| compound | space group | system | method | V/N [Å^3/atom] |
|---|---|---|---|---|
| Cd4ScAlO7 | P63/mmc | - | SevenNet-0 (machine-learned potential) | 14.4 |
| InTlK$_4$Cl$_6$ | C2/m | (010) plane strained biaxially by +0.5% | PET-OMAD-S (machine-learned potential) | 30.9 |
| FeMnYSi$_2$ | F222 | external pressure of 6 GPa | PET-OMat-S (machine-learned potential) | 14.7 |
| Sn$_2$AuCo$_9$ | P$\bar{3}$m1 | - | PBEsol | 12.5 |
| CdGePAs | P1 | - | PBEsol | 23.5 |
| Cs$_2$SH$_2$Br$_4$ | I4/mmm | - | HSE06 | 33.8 |
| B$_2$Al$_3$NP$_4$ | R3m | - | PBEsol | 14.6 |
| Fe4IrAl5 | P4/mmm | -1.6% biaxial strain in the (001) plane | PET-OMat-S (machine-learned potential) | 12.1 |
| C$_{10}$H$_{14}$O$_4$Pd | P$\bar{1}$ | - | r2SCAN+rVV10+SOC | 8.8 |
| TaPtSi | Cmcm | - | PBEsol | 15.1 |
| Mn$_4$YBaP$_4$ | P4/mmm | external pressure of 6 GPa | PBEsol | 15.1 |
| CoPd | Pmma | at 20 GPa | EAM (force field) | 12.0 |